Formula; Space group; Case; Theory; Density of states at the Fermi level (per atom of the conductor) [states/(eV atom)]
Al3Sc; Pm-3m, no. 221; unsupported 0.71-nm-thick nanosheet with (111) faces, made, 3 atomic planes, ordered array of 3.5 H adatoms per nm² on the upper surface; PBEsol on rescaled r2SCAN geometries; 0.405